Simulation summary

Formula & Space group & System & Method & Calculated band gap [eV] \\
\hline
LaTaSi$_{3}$(11-20) slab & P6$_{3}$/mmc & 6.2 Å slab & HSE & 0.00 \\